Compound, Symmetry, Theory, Atomic volume [Å³/atom]
Zr2Ti2As4TeSe3, #5, DFT (PBEsol), 19.2